Computed values

Formula  Space group  System  Functional  Remark  Result
Sc$_{2}$ZrZn  #123  neutral zinc vacancy defect (v$_{Zn}$), 32 atoms per supercell, pure elements as reference  r2SCAN  -  defect formation enthalpy ΔH$_{f}$ 1.65 eV
Si$_{2}$C  #8  -  r2SCAN  -  DOS near E$_{F}$ (about ±0.4 eV) 0.106 states/eV per atom
In2GaPSb2  I-4m2  neutral Ga vacancy, 30-atom cell, from the pure elements  HSE06  doubtful: it includes the strain energy of another functional's geometry  defect formation enthalpy ΔH$_{f}$ 3.05 eV
HfZr$_{3}$N$_{2}$  #164  neutral hafnium vacancy defect (v$_{Hf}$), supercell of 36 atoms  r2SCAN+SOC  -  DOS near E$_{F}$ (about ±0.4 eV) 0.662 states/eV per atom
Ga$_{4}$Se$_{3}$Te$_{3}$  #8  (010) slab, 8.1 Å slab  WC  -  E$_{vac}$ − E$_{CBM}$ 3.75 eV
GaSb  P42/mnm  neutral Sb vacancy, 32-atom cell  BEEF-vdW  -  calculated HOMO-LUMO energy gap ΔE$_{HL}$ 0.000 eV
CaMgAu$_{4}$In$_{2}$  #166  (11$\bar{2}$0) slab, 9.5 Å slab  HSE06  -  vacuum work function 4.05 eV
Ca$_{2}$RhAgN  #123  -  PBEsol  -  DOS near E$_{F}$ (about ±0.4 eV) 0.377 states/eV per atom